Simulation summary

ordered Sr$_2$Sb$_{0.75}$As$_{0.25}$ (Amm2) by DFT (PBEsol) -> bulk modulus 31 GPa